formula  symmetry  method  remark  mixing energy relative to LiTaO3 and LiNbO3 in the R3c structure [meV per atom]
Li2TaNbO6  R3  r2SCAN meta-GGA  doubtful: it includes the strain energy of another functional's geometry  3.077
Li4TaNb3O12  R3  DFT-LDA  doubtful: it includes the strain energy of another functional's geometry  0.876